Simulation summary

PBEsol predicts that CuKCs$_4$O$_2$Te (P4/mmm) has an atomic volume of 34.9 Å³/atom.